V4Ir6AlIn (I4/mmm, tetragonal) | PET-OMat-S (machine-learned potential) (remark: doubtful: the cell and its end members may not have kept one structure) | V2Ir3Al–V2Ir3In mixing energy (P4/mmm endmembers as reference): 34.62 meV per atom